{"compound": "SrPd3Au2", "space_group": "P6/mmm", "method": "SCAN", "volume [Å³ per atom]": 19.5}
{"compound": "CoSn", "space_group": "Pm-3m", "method": "MS2", "net magnetic moment [μB per atom]": 0.48}